[r²SCAN+U] rhombohedral LaAl3(BO3)4 (#155): four-phonon contribution to the total scattering rate of heat-carrying phonons at 600 K (BTE, r2SCAN+U) = 14.8 %
[r²SCAN+U] monoclinic BaCr3(P2O7)2 (#14), temperature: 600: four-phonon contribution to the total scattering rate of heat-carrying phonons at 600 K (BTE, r2SCAN+U) = 15.9 %, MFP above which phonons contribute half of κL at 600 K from the Boltzmann transport equation with r²SCAN+U = 1.2 nm